Crystal  Space group  Case  Method  Strain normal to the (0001) plane [%]
trigonal Hf3ZrNb2N6  #156  biaxial ε_∥ = -1.2%, (0001) plane  DFT (r2SCAN)  1.205
rhombohedral CaMn4O8  #166  biaxial ε_∥ = +0.5%, (0001) plane  DFT (PBEsol)  -0.348
rhombohedral Ga7N2P5  #160  biaxial ε_∥ = +1.5%, (0001) plane  DFT (PBEsol)  -0.692
rhombohedral Li2Ni3SbO8  #166  biaxial ε_∥ = +1.5%, (0001) plane  DFT (PBEsol)  -1.058
rhombohedral GeScSbTe4  #160  biaxial ε_∥ = +0.8%, (0001) plane  rev-vdW-DF2  -0.772
trigonal InGa3Se3S  #156  biaxial ε_∥ = +1.6%, (0001) plane  PBE+D3(BJ)  -1.157
trigonal ordered MoS0.25Se1.75  #156  biaxial ε_∥ = -1.2%, (0001) plane  PBE+D3(BJ)  0.494
rhombohedral ordered Mg0.2Zn0.8O  #160  biaxial ε_∥ = -1.5%, (0001) plane  DFT (PBE)  1.177
Pb2Ge5Si5  P3m1  -1.6% biaxial strain in the (0001) plane  DFT (r2SCAN)  0.926
SnGe9Si2  P3m1  +1.2% biaxial strain in the (0001) plane  DFT (PBEsol)  -0.466
hcp Re  P63/mmc  +0.75% biaxial strain in the (0001) plane  DFT (PBEsol)  -0.541
trigonal Au5CuSn6  #164  biaxial ε_∥ = -0.8%, (0001) plane  DFT (r2SCAN)  0.557
hexagonal TiNbAlC  #187  biaxial ε_∥ = +1.6%, (0001) plane  DFT (r2SCAN)  -1.066
rhombohedral MoSn3S8  #166  biaxial ε_∥ = +1.2%, (0001) plane  DFT (r2SCAN)  -0.510
WMoSe4  P-6m2  +1.6% biaxial strain in the (0001) plane  PBE+D3(BJ)  -0.612
Zn2PCl  P3m1  +0.75% biaxial strain in the (0001) plane  PBE+D3(BJ)  -0.432